Computed values

r²SCAN gives Ba2Gd7Sb5Te4 (space group I4/mmm) a net magnetic moment of 0.00 μB per atom.

r2SCAN+rVV10 gives LuVO4 (space group C2/m) a formation energy of -3.24 eV per atom.

r2SCAN+rVV10 gives Sc4Zr9S24 (space group C2/m) a formation energy of -1.90 eV per atom.

r²SCAN predicts that the (11-20) surface of Rh5Cu3Ga11 (space group R3m) has a surface energy of 1.24 J/m².

r²SCAN predicts that the (010) surface of Ta7N9 (space group C2/m) has a work function of 3.16 eV.

r²SCAN predicts that TaW2Sn (space group P4/nmm) has a formation energy of 0.13 eV per atom.

r²SCAN predicts that the (001) surface of HfZr2Ni2 (space group P4/mbm) (no spin) has a surface energy of 1.93 J/m².

r²SCAN predicts that YbIrGaGe (space group Pnma) (remark: the magnetic order is undecided) has a net magnetic moment of 0.00 μB per atom.